monoclinic HfO₂ in P2₁/c, No. 14, complex formed by Sc at the Hf position and F at the O position, charge 0, on the O site with 3 Hf at 2.04 to 2.14 Å, atom: Sc with 6 O at 2.05 to 2.31 Å and 1 F at 2.19 Å, part of the defect / HSE06 ΔSCF on r²SCAN geometries (remark: such values missed their lab check, which had only other elements) / Sc 2p core-level binding energy shift relative to substitutional Sc on the Hf site in charge state -1 0.54 eV